Simulation summary

PBEsol predicts that ordered HgSe$_{0.8}$Te$_{0.2}$ (I-4m2) (+1% uniaxial strain along [001]) has a mean transverse strain of -0.412 %.